Relaxed structures from a DFT study of interstitial H near the interface of SiO2 on the polar faces of Al0.25Ga0.75N

They can include metastable forms and reference structures, such as a clean host or a free molecule. Learned potentials proposed many of the starting structures, and made any amorphous part.

A periodic cell (Al20Ga59H7N75O73Si33, charge -1), relaxed in r2SCAN:
267
Lattice="11.4786 0 0 -0.4415 11.4701 0 0.8757 -0.6175 24.9292" pbc="T T T"
N 8.564 7.161 0.529
N 4.595 11.017 0.625
N 9.428 4.059 0.707
N 3.273 5.731 0.744
N 1.906 0.245 0.836
N 1.06 3.297 0.842
N 6.262 4.892 0.77
N 0.156 6.364 0.815
N 2.253 8.71 0.791
N 10.405 1.027 0.925
N 7.236 1.845 0.877
N 10.788 9.503 0.92
N 7.759 10.251 0.887
N 4.16 2.648 0.986
N 5.434 7.901 1.03
Ga 8.061 5.375 1.243
Ga 10.29 7.651 1.318
Ga 7.188 8.429 1.327
Ga 4.166 9.216 1.299
Ga 6.782 0.03 1.36
Ga 3.751 0.802 1.352
Al 0.632 1.542 1.436
Ga 9.036 2.304 1.411
Ga 2.814 3.929 1.417
Ga 11.156 4.598 1.378
Al 5.046 6.182 1.39
Al 9.467 10.768 1.448
Ga 5.949 3.162 1.476
Ga 1.885 6.911 1.476
Al 1.044 9.984 1.49
N 6.773 0.044 3.326
N 3.721 0.82 3.323
N 0.647 1.583 3.313
N 11.182 4.625 3.326
N 8.056 5.401 3.262
N 4.995 6.126 3.342
N 10.297 7.67 3.295
N 7.212 8.444 3.335
N 4.084 9.218 3.337
N 9.447 10.746 3.335
N 8.993 2.341 3.361
N 5.932 3.159 3.417
N 2.81 3.953 3.367
N 1.971 6.946 3.406
N 1.086 9.947 3.351
Al 5.434 7.936 3.799
Ga 1.961 0.3 3.943
Ga 10.339 1.068 3.937
Ga 4.143 2.624 3.944
Ga 9.393 4.154 3.935
Al 6.331 4.929 3.93
Ga 0.155 6.414 3.95
Ga 8.52 7.173 3.933
Ga 10.756 9.455 3.935
Ga 7.661 10.224 3.939
Ga 7.218 1.826 3.97
Ga 1.046 3.375 3.957
Al 3.284 5.682 3.974
Al 2.392 8.717 3.973
Ga 4.576 10.986 3.958
N 6.342 4.932 5.841
N 5.42 7.985 5.783
N 1.942 0.313 5.88
N 10.329 1.076 5.882
N 7.199 1.806 5.921
N 4.122 2.618 5.902
N 1.002 3.402 5.899
N 9.449 4.172 5.893
N 3.237 5.706 5.873
N 0.182 6.404 5.917
N 8.531 7.2 5.896
N 2.4 8.696 5.89
N 10.766 9.477 5.875
N 7.626 10.283 5.911
N 4.603 10.986 5.932
Al 6.772 0.06 6.501
Ga 3.71 0.816 6.504
Ga 0.614 1.594 6.5
Ga 8.987 2.362 6.466
Ga 5.906 3.156 6.498
Ga 2.786 3.914 6.483
Al 11.184 4.649 6.481
Ga 8.088 5.42 6.539
Ga 5.028 6.217 6.505
Al 1.93 6.935 6.462
Ga 10.299 7.703 6.498
Ga 7.171 8.468 6.494
Al 4.158 9.215 6.457
Ga 1.053 9.996 6.484
Ga 9.426 10.752 6.477
N 6.765 0.088 8.402
N 0.643 1.559 8.446
N 8.982 2.364 8.393
N 2.808 3.887 8.423
N 11.184 4.632 8.371
N 1.932 6.923 8.367
N 10.278 7.745 8.443
N 4.187 9.204 8.381
N 1.063 10.066 8.447
N 9.442 10.749 8.418
N 3.669 0.862 8.47
N 5.866 3.207 8.465
N 8.041 5.415 8.501
N 5.068 6.222 8.519
N 7.136 8.457 8.478
Ga 2.386 8.734 8.914
Al 1.941 0.339 9.048
Ga 10.305 1.084 8.996
Ga 7.213 1.892 9.03
Al 4.12 2.656 8.957
Ga 3.289 5.654 9.049
Ga 0.113 6.432 8.959
Ga 7.659 10.256 9.009
Ga 4.568 11.011 9.019
Ga 1.033 3.368 9.07
Ga 9.417 4.141 9.05
Ga 8.513 7.218 9.118
Ga 10.777 9.511 9.092
Al 6.324 4.935 9.153
Al 5.429 7.983 9.159
N 4.083 2.707 10.8
N 2.362 8.664 10.846
N 10.296 1.111 10.905
N 0.15 6.474 10.881
N 7.691 10.283 10.931
N 1.958 0.359 10.996
N 7.262 1.91 10.974
N 0.993 3.296 11.022
N 9.433 4.096 10.971
N 3.212 5.701 11.046
N 4.528 11.005 11.025
N 6.315 4.938 11.123
N 8.535 7.237 11.06
N 10.823 9.563 11.094
Al 1.877 6.932 11.165
N 5.346 8.073 11.155
Ga 3.758 0.958 11.399
Ga 6.79 0.114 11.512
Ga 9.433 10.82 11.535
Al 0.543 1.526 11.584
Al 9.016 2.359 11.581
Ga 5.834 3.09 11.583
Ga 11.2 4.668 11.557
Al 3.937 9.313 11.648
Ga 1.174 10.015 11.583
Ga 2.754 3.876 11.686
Ga 8.162 5.409 11.688
Ga 7.22 8.533 11.694
Ga 4.973 6.223 11.831
Ga 10.329 7.726 11.755
O 5.189 2.147 13.074
O 2.622 9.712 13.076
O 11.715 0.96 13.209
H 2.801 3.785 13.206
O 6.953 -0.058 13.279
O 9.308 2.144 13.277
O 11.403 5.211 13.278
H 10.537 7.868 13.266
O 8.706 5.344 13.409
O 7.55 8.921 13.457
O 4.967 6.194 13.672
O 9.089 11.057 13.799
Si 10.302 1.103 13.995
Si 7.509 10.417 14.035
Si 10.1 5.327 14.211
Si 5.293 2.476 14.651
Si 2.973 9.431 14.683
O 6.41 3.66 14.815
O 3.363 7.883 14.825
O 4.278 10.364 14.795
Si 4.163 6.483 15.04
O 3.803 2.846 15.172
O 10.182 4.074 15.219
O 10.117 6.635 15.21
O 2.996 5.359 15.261
O 5.806 1.229 15.522
O 10.658 1.536 15.514
O 6.859 10.477 15.527
Si 5.812 -0.362 15.733
O 1.199 3.317 15.657
O 1.79 9.733 15.743
Si 2.723 3.858 15.818
Si 11.112 3.039 15.998
O 7.762 5.737 15.953
Si 7.159 4.222 16.136
Si 8.961 6.811 16.31
O 5.06 6.626 16.425
O 8.605 8.404 16.471
O 10.794 9.913 16.524
O 8.198 3.148 16.752
Si 0.814 9.533 17.042
O 4.816 10.834 17.207
O 5.989 4.349 17.261
Si 9.385 9.587 17.278
O 3.005 3.882 17.39
O 10.7 3.199 17.569
O 0.765 7.994 17.619
O 8.494 10.918 17.552
Si 5.586 5.828 17.775
O 9.46 6.373 17.787
Si 9.146 3.117 18.079
O 1.298 10.563 18.217
O 6.909 6.376 18.606
Si 5.309 -0.078 18.71
Si 3.029 4.731 18.743
O 1.716 5.686 18.807
O 4.351 5.685 18.811
O 9.819 9.115 18.769
Si 8.412 0.242 18.889
O 4.411 1.255 18.924
O 8.988 1.736 18.871
O 6.827 0.315 19.022
Si 8.459 5.917 18.982
Si 1.252 7.231 18.991
O 8.65 4.306 19.07
O 2.595 8.064 19.321
O 4.385 10.106 19.555
Si 1.602 -0.36 19.764
O 3.119 3.571 19.858
O 2.069 1.169 19.954
Si 3.468 1.997 20.038
Si 9.838 10.001 20.136
O 11.54 -0.469 20.198
O 11.617 7.206 20.191
Si 3.27 9.188 20.249
O 8.518 10.916 20.188
O 8.988 6.592 20.34
O 2.073 10.167 20.727
Si 10.243 7.325 21.076
O 9.896 8.892 21.274
O 4.248 1.953 21.435
O 3.959 8.328 21.403
H 5.838 6.607 21.516
O 5.767 -0.094 22.167
Si 5.133 7.636 22.257
Si 5.137 1.311 22.618
O 10.321 6.779 22.605
O 5.947 8.665 23.097
O 5.409 4.766 23.22
O 1.577 -0.018 23.278
O 11.019 1.956 23.326
O 11.183 4.532 23.339
O 7.935 5.672 23.261
O 6.138 2.287 23.387
O 8.733 3.168 23.435
O 2.657 4.725 23.41
O 4.074 6.959 23.482
O 1.497 7.402 23.482
O 8.464 8.204 23.6
O 3.05 9.612 23.576
Ga 5.918 10.398 23.563
O 7.693 10.822 23.608
O 4.015 0.791 23.745
Ga 7.097 4.021 23.669
Si 9.044 6.696 23.67
O 10.237 10.153 23.675
Si 10.273 3.288 23.807
Ga 1.071 5.604 23.776
Ga 11.392 0.326 23.877
Si 4.089 5.223 23.903
Si 2.925 -0.365 23.995
Si 2.848 8.059 23.999
Si 8.748 9.715 24.042
H 1.956 2.72 24.747
H 8.087 1.277 24.78
H 11.625 8.933 24.824
H 5.176 2.098 24.896

A periodic cell (Al20Ga59H7N75O73Si33, charge +1), relaxed in r2SCAN:
267
Lattice="11.4786 0 0 -0.4415 11.4701 0 0.8757 -0.6175 24.9292" pbc="T T T"
N 2.264 8.865 0.401
N 8.509 7.187 0.49
N 3.295 5.772 0.647
N 5.422 7.948 0.649
N 4.627 11.083 0.574
N 9.404 4.163 0.676
N 6.246 4.907 0.724
N 0.151 6.456 0.691
N 1.881 0.43 0.839
N 1.041 3.416 0.831
N 10.762 9.589 0.843
N 7.792 10.337 0.827
N 10.375 1.143 0.918
N 7.229 1.913 0.856
N 4.144 2.723 0.943
Ga 10.301 7.734 1.246
Ga 4.086 9.327 1.2
Ga 3.746 0.874 1.312
Ga 11.151 4.709 1.338
Ga 8.039 5.413 1.257
Ga 1.898 7.051 1.258
Ga 7.245 8.531 1.315
Al 1.045 10.097 1.316
Ga 6.801 0.098 1.357
Ga 9.016 2.401 1.408
Ga 2.792 3.998 1.407
Al 5.027 6.183 1.357
Al 9.487 10.874 1.445
Al 0.592 1.675 1.452
Ga 5.921 3.184 1.498
N 8.038 5.464 3.235
N 5.007 6.236 3.249
N 1.975 7.032 3.231
N 10.279 7.74 3.211
N 7.162 8.499 3.247
N 4.106 9.24 3.191
N 1.106 10.004 3.204
N 6.778 0.102 3.295
N 3.729 0.873 3.273
N 0.632 1.662 3.311
N 8.979 2.419 3.345
N 2.812 4.024 3.333
N 11.172 4.707 3.276
N 9.447 10.811 3.309
N 5.916 3.223 3.402
Ga 1.954 0.353 3.888
Ga 10.33 1.141 3.937
Ga 4.127 2.675 3.941
Ga 1.036 3.455 3.943
Ga 9.396 4.223 3.928
Al 6.323 4.993 3.919
Al 3.265 5.768 3.903
Ga 0.165 6.496 3.878
Ga 8.519 7.235 3.898
Al 5.425 8.004 3.859
Al 2.386 8.776 3.881
Ga 10.782 9.519 3.876
Ga 7.665 10.29 3.925
Ga 4.576 11.038 3.916
Ga 7.215 1.889 3.972
N 1.944 0.356 5.822
N 6.328 4.99 5.809
N 3.237 5.773 5.799
N 0.192 6.466 5.843
N 8.529 7.26 5.844
N 5.418 8.042 5.766
N 2.41 8.752 5.8
N 10.781 9.527 5.814
N 10.325 1.127 5.864
N 7.195 1.852 5.9
N 4.118 2.666 5.874
N 1.001 3.46 5.869
N 9.447 4.229 5.869
N 7.628 10.322 5.872
N 4.602 11.021 5.874
Al 1.933 6.997 6.424
Al 6.769 0.1 6.487
Ga 3.706 0.857 6.482
Ga 0.623 1.639 6.479
Ga 8.986 2.411 6.462
Ga 5.902 3.202 6.491
Ga 2.786 3.975 6.458
Al 11.189 4.711 6.456
Ga 8.084 5.477 6.521
Ga 5.015 6.262 6.505
Ga 10.309 7.756 6.466
Ga 7.179 8.519 6.501
Al 4.146 9.268 6.453
Ga 1.064 10.046 6.462
Ga 9.437 10.795 6.457
N 11.191 4.679 8.337
N 1.936 6.972 8.32
N 6.766 0.116 8.379
N 3.68 0.897 8.431
N 0.658 1.588 8.417
N 8.984 2.394 8.377
N 5.872 3.237 8.441
N 2.818 3.93 8.389
N 10.286 7.78 8.409
N 4.185 9.241 8.363
N 1.076 10.105 8.423
N 9.446 10.777 8.388
N 8.042 5.453 8.468
N 5.066 6.256 8.495
N 7.14 8.49 8.461
Al 4.123 2.686 8.947
Ga 2.388 8.768 8.925
Ga 10.317 1.112 8.981
Ga 7.214 1.917 9.029
Ga 1.039 3.402 9.042
Ga 9.424 4.175 9.024
Ga 3.279 5.697 9.038
Ga 0.127 6.473 8.952
Ga 7.665 10.291 9.009
Ga 4.567 11.052 9.035
Al 1.967 0.381 9.056
Al 6.326 4.96 9.138
Ga 8.523 7.249 9.11
Ga 10.786 9.547 9.082
Al 5.428 8.018 9.156
N 4.094 2.734 10.781
N 10.309 1.124 10.882
N 9.44 4.108 10.933
N 0.163 6.494 10.875
N 2.368 8.694 10.859
N 7.7 10.294 10.924
N 2.003 0.397 11.006
N 7.262 1.918 10.978
N 1 3.315 10.985
N 3.21 5.729 11.022
N 8.545 7.246 11.049
N 4.539 11.027 11.018
N 6.322 4.936 11.098
N 5.35 8.081 11.147
N 10.835 9.583 11.08
Al 1.883 6.961 11.204
Ga 6.799 0.115 11.53
Ga 3.819 1.01 11.528
Ga 11.205 4.676 11.527
Ga 9.44 10.836 11.546
Al 0.559 1.546 11.569
Al 9.028 2.373 11.562
Ga 5.827 3.085 11.579
Ga 1.185 10.059 11.576
Ga 2.756 3.898 11.656
Ga 8.168 5.41 11.668
Ga 7.225 8.541 11.689
Al 3.953 9.34 11.667
Ga 4.982 6.218 11.808
Ga 10.337 7.745 11.752
O 5.074 1.936 13.021
O 2.7 9.735 13.121
O 11.719 0.955 13.184
H 2.807 3.788 13.174
O 6.943 -0.08 13.3
O 9.309 2.125 13.254
O 11.389 5.126 13.271
H 10.542 7.855 13.267
O 8.69 5.24 13.385
O 7.535 8.901 13.459
O 4.988 6.027 13.634
O 9.094 11.026 13.727
Si 10.298 1.073 13.96
Si 7.511 10.396 14.042
Si 10.081 5.216 14.196
Si 5.198 2.222 14.637
O 3.246 7.658 14.636
Si 3.012 9.247 14.69
O 6.371 3.367 14.77
O 4.418 9.977 14.939
Si 4.131 6.327 14.968
O 3.712 2.661 15.107
O 10.147 3.979 15.232
O 2.998 5.187 15.24
O 10.091 6.526 15.188
O 10.616 1.431 15.501
O 5.589 0.97 15.573
O 6.943 10.462 15.569
O 1.143 3.207 15.682
Si 2.685 3.698 15.796
O 1.889 9.534 15.824
O 7.743 5.549 15.902
Si 5.39 10.873 15.868
Si 11.057 2.926 16.016
Si 7.114 4.03 16.064
O 5.027 6.547 16.347
Si 8.937 6.631 16.295
O 8.625 8.229 16.534
O 8.126 2.963 16.74
O 10.913 9.63 16.662
O 5.917 4.227 17.146
Si 0.965 9.363 17.159
O 3.005 3.703 17.36
Si 9.463 9.354 17.361
O 4.924 10.507 17.37
O 10.613 3.025 17.586
Si 5.572 5.719 17.669
O 8.598 10.7 17.656
O 9.451 6.145 17.757
O 1.072 7.895 17.897
Si 9.056 2.925 18.079
O 1.447 10.482 18.257
O 6.896 6.236 18.513
Si 3.109 4.54 18.71
O 4.365 5.57 18.732
O 8.863 1.55 18.888
O 1.788 5.462 18.899
Si 8.413 5.735 18.931
O 9.875 8.866 18.86
Si 4.941 10.948 18.921
Si 8.467 -0.001 18.985
O 4.471 0.811 19.116
O 8.561 4.123 19.072
O 6.896 -0.124 19.23
Si 1.371 6.986 19.225
Si 1.693 -0.458 19.789
O 3.327 3.366 19.788
O 4.461 9.648 19.819
O 2.643 7.676 19.972
O 2.129 1.073 20.057
Si 3.589 1.802 20.069
Si 9.953 9.798 20.194
O 11.196 10.819 20.206
O 8.906 6.442 20.303
O 11.591 6.841 20.259
O 8.664 10.747 20.294
Si 3.259 8.982 20.672
O 2.123 10.105 20.82
Si 10.199 7.084 21.039
O 10.051 8.671 21.33
O 4.408 1.922 21.456
O 5.729 -0.278 22.117
O 3.588 8.421 22.248
Si 5.263 1.183 22.579
O 10.151 6.444 22.572
H 4.331 7.303 22.665
O 6.117 8.664 23.114
O 5.352 4.186 23.236
O 2.748 4.912 23.216
O 6.486 1.939 23.335
O 11.512 4.246 23.284
O 4.796 6.621 23.346
O 1.374 7.419 23.293
O 10.179 1.911 23.377
O 8.798 4.119 23.369
O 7.449 6.254 23.372
O 8.227 -0.564 23.535
O 1.536 0.945 23.501
O 2.063 9.975 23.54
Ga 6.039 10.41 23.542
O 8.719 8.324 23.568
Si 2.55 8.447 23.582
O 10.361 10.342 23.596
O 4.119 0.776 23.73
Ga 7.043 3.706 23.717
Ga 1.12 5.628 23.666
Si 9.011 6.74 23.679
Si 10.216 3.455 23.79
Si 4.194 5.075 23.802
Si 6.285 7.293 23.83
Ga 11.276 0.597 23.868
Si 2.727 0.032 24.02
Si 8.887 9.861 23.985
H 1.915 2.764 24.735
H 8.076 1.269 24.76
H 11.562 9.06 24.752
H 5.103 2.135 24.86

A periodic cell (Al20Ga59H7N75O73Si33, charge -1), relaxed in r2SCAN:
267
Lattice="11.4786 0 0 -0.4415 11.4701 0 0.8757 -0.6175 24.9292" pbc="T T T"
N 8.549 7.171 0.484
N 4.649 11.021 0.627
N 9.424 4.138 0.688
N 0.193 6.457 0.701
N 5.469 7.901 0.708
N 1.904 0.349 0.844
N 6.258 4.868 0.753
N 3.302 5.692 0.771
N 10.4 1.114 0.946
N 7.251 1.883 0.874
N 1.065 3.374 0.86
N 10.81 9.564 0.879
N 7.813 10.305 0.855
N 4.158 2.648 0.981
Ga 8.051 5.395 1.246
Ga 3.761 0.795 1.342
Ga 11.182 4.698 1.326
Ga 10.339 7.714 1.266
Ga 7.258 8.488 1.326
Ga 6.815 0.065 1.372
Ga 9.04 2.378 1.418
Al 5.037 6.153 1.402
Ga 1.936 6.966 1.411
N 2.376 8.787 1.438
Ga 4.181 9.268 1.368
Al 0.633 1.625 1.455
Ga 5.931 3.146 1.515
Ga 2.82 3.941 1.466
Al 1.079 10.049 1.468
Al 9.514 10.836 1.457
N 8.058 5.44 3.248
N 10.308 7.718 3.248
N 6.805 0.093 3.325
N 3.743 0.83 3.321
N 0.648 1.652 3.327
N 11.182 4.681 3.284
N 5.032 6.204 3.311
N 7.208 8.465 3.28
N 9.445 10.792 3.332
N 8.999 2.397 3.362
N 5.935 3.191 3.43
N 2.841 3.963 3.398
N 1.967 6.891 3.401
N 4.255 9.241 3.37
N 1.026 10.073 3.366
Al 2.407 8.754 3.625
Ga 10.351 1.117 3.938
Ga 9.415 4.201 3.928
Al 6.346 4.963 3.933
Ga 0.172 6.455 3.934
Ga 8.552 7.207 3.91
Al 5.484 7.966 3.931
Ga 10.768 9.507 3.936
Ga 7.675 10.266 3.935
Ga 1.958 0.357 3.954
Ga 7.242 1.866 3.984
Ga 4.149 2.626 3.968
Ga 1.046 3.436 3.956
Al 3.293 5.71 3.97
Ga 4.616 11.023 3.978
N 6.357 4.958 5.834
N 5.459 7.998 5.834
N 2.428 8.732 5.792
N 1.96 0.359 5.888
N 10.342 1.108 5.881
N 7.218 1.832 5.925
N 4.142 2.64 5.914
N 1.011 3.442 5.896
N 9.466 4.206 5.885
N 3.274 5.732 5.866
N 0.189 6.438 5.903
N 8.547 7.233 5.871
N 10.774 9.504 5.873
N 7.641 10.302 5.901
N 4.627 11.017 5.939
Al 1.955 6.994 6.395
Al 4.148 9.239 6.426
Ga 1.097 10.007 6.427
Al 6.79 0.082 6.509
Ga 3.725 0.838 6.513
Ga 0.631 1.626 6.502
Ga 9.006 2.394 6.468
Ga 5.923 3.179 6.503
Ga 2.8 3.946 6.476
Al 11.201 4.689 6.48
Ga 8.105 5.452 6.531
Ga 5.044 6.229 6.532
Ga 10.319 7.732 6.491
Ga 7.205 8.496 6.523
Ga 9.448 10.781 6.475
N 1.948 6.951 8.326
N 6.786 0.105 8.406
N 0.662 1.58 8.447
N 8.998 2.384 8.393
N 2.824 3.909 8.415
N 11.2 4.657 8.366
N 10.294 7.764 8.438
N 4.203 9.223 8.366
N 1.084 10.091 8.424
N 9.457 10.771 8.414
N 3.691 0.883 8.469
N 5.885 3.224 8.464
N 8.055 5.436 8.491
N 5.085 6.236 8.527
N 7.161 8.475 8.49
Ga 0.142 6.458 8.945
Ga 2.4 8.756 8.891
Al 1.968 0.36 9.048
Ga 10.326 1.104 8.995
Ga 7.229 1.907 9.033
Al 4.134 2.674 8.954
Ga 9.435 4.161 9.04
Ga 3.292 5.681 9.029
Ga 7.68 10.276 9.015
Ga 4.58 11.029 9.02
Ga 1.049 3.388 9.063
Ga 8.537 7.232 9.123
Ga 10.804 9.534 9.073
Al 6.34 4.947 9.153
Al 5.441 8.003 9.152
N 4.097 2.73 10.791
N 2.381 8.683 10.831
N 10.315 1.12 10.903
N 0.172 6.484 10.877
N 7.712 10.287 10.933
N 1.995 0.383 11.007
N 7.273 1.915 10.984
N 1.009 3.309 11.013
N 9.449 4.102 10.955
N 3.221 5.72 11.025
N 4.546 11.018 11.019
N 6.327 4.933 11.12
N 8.557 7.235 11.064
N 10.845 9.573 11.082
Al 1.896 6.954 11.161
N 5.361 8.076 11.153
Ga 6.805 0.112 11.512
Ga 3.806 0.992 11.473
Ga 11.215 4.676 11.54
Ga 9.454 10.826 11.532
Al 0.566 1.539 11.58
Al 9.033 2.368 11.575
Ga 5.836 3.082 11.58
Al 3.956 9.327 11.638
Ga 1.196 10.036 11.563
Ga 2.767 3.896 11.668
Ga 8.173 5.405 11.677
Ga 10.353 7.737 11.75
Ga 7.236 8.532 11.683
Ga 4.982 6.218 11.812
O 5.109 2 13.027
O 2.66 9.72 13.074
O 11.727 0.976 13.207
H 2.823 3.814 13.188
O 6.953 -0.083 13.281
O 9.308 2.135 13.272
O 11.381 5.158 13.281
H 10.562 7.859 13.263
O 8.681 5.253 13.4
O 7.565 8.899 13.45
O 4.953 6.086 13.65
O 9.103 11.04 13.751
Si 10.303 1.088 13.975
Si 7.525 10.397 14.019
Si 10.074 5.256 14.204
Si 5.221 2.311 14.623
O 3.251 7.73 14.711
Si 2.963 9.309 14.659
O 6.375 3.468 14.771
O 4.339 10.114 14.864
Si 4.12 6.381 14.997
O 3.734 2.717 15.121
O 10.156 4.026 15.246
O 10.064 6.578 15.181
O 2.992 5.236 15.282
O 5.673 1.062 15.524
O 10.621 1.473 15.514
O 6.913 10.449 15.525
O 1.156 3.242 15.69
O 1.77 9.614 15.709
Si 2.696 3.736 15.824
Si 5.382 10.953 15.774
O 7.719 5.608 15.899
Si 11.067 2.969 16.022
Si 7.109 4.093 16.082
Si 8.904 6.693 16.284
O 5.025 6.587 16.369
O 8.538 8.277 16.507
O 10.756 9.745 16.512
O 8.132 3.03 16.751
Si 0.798 9.426 17.012
O 5.911 4.268 17.167
Si 9.355 9.445 17.298
O 4.902 10.637 17.265
O 3.012 3.71 17.391
O 10.628 3.087 17.589
O 8.48 10.779 17.61
Si 5.548 5.756 17.697
O 9.427 6.21 17.74
O 0.816 7.91 17.652
Si 9.071 2.992 18.088
O 1.264 10.543 18.115
O 6.875 6.278 18.522
Si 3.057 4.598 18.721
O 4.333 5.604 18.744
Si 5.318 -0.31 18.783
O 1.728 5.535 18.766
O 9.824 8.97 18.78
O 4.401 1.022 18.933
O 8.908 1.611 18.89
Si 8.402 5.804 18.931
Si 8.398 0.089 18.956
Si 1.255 7.071 19.002
O 6.816 0.111 19.148
O 8.574 4.191 19.074
O 2.566 7.888 19.461
Si 1.558 -0.361 19.646
O 4.37 9.868 19.615
O 2.057 1.153 19.908
O 3.246 3.46 19.852
Si 3.524 1.871 20.026
O 11.5 -0.497 20.093
O 11.553 6.941 20.13
Si 9.877 9.876 20.136
O 8.535 10.756 20.242
O 8.893 6.54 20.273
Si 3.165 9.094 20.343
O 1.984 10.164 20.616
Si 10.205 7.158 21.012
O 10.057 8.754 21.264
O 4.365 1.8 21.399
O 3.535 8.44 21.753
O 5.717 -0.367 22.116
O 10.126 6.475 22.511
Si 5.263 1.108 22.552
O 1.319 7.36 22.978
Si 2.61 8.329 23.075
O 6.55 1.841 23.23
O 6.093 8.583 23.169
O 11.47 4.315 23.306
O 10.268 1.903 23.372
O 5.231 3.89 23.42
O 8.773 4.027 23.379
O 2.742 4.789 23.355
O 7.483 6.231 23.406
O 1.585 0.832 23.508
O 4.885 6.39 23.462
O 2.163 9.858 23.475
O 8.754 8.332 23.551
Ga 6.005 10.318 23.564
O 10.351 10.342 23.617
O 7.751 10.869 23.576
O 4.144 0.718 23.733
Ga 7.01 3.616 23.728
Ga 1.169 5.653 23.658
Si 9.018 6.754 23.669
Si 10.225 3.445 23.798
Ga 11.323 0.572 23.899
Si 4.209 4.999 23.905
Si 6.214 7.186 23.855
Si 2.777 -0.103 24.007
Si 8.882 9.851 24.012
H 3.464 7.92 24.148
H 8.087 1.227 24.777
H 1.987 2.751 24.764
H 11.679 9.031 24.786
H 5.063 2.087 24.894
